DFT results

According to rev-vdW-DF2, an I substitutional on Te (site 1 of 4) in triclinic AuGaTe₂ (space group P1) (sublattice concentration 1/12) (remark: doubtful: it includes the strain energy of another functional's geometry) has an energy of substitution of -0.1 eV. According to optB88-vdW, a Te substitutional on Sb (site 2 of 2) in monoclinic SbS₂ (space group C2/m) (sublattice concentration 1/12) (remark: doubtful: it includes the strain energy of another functional's geometry) has an energy of substitution of 1.7 eV.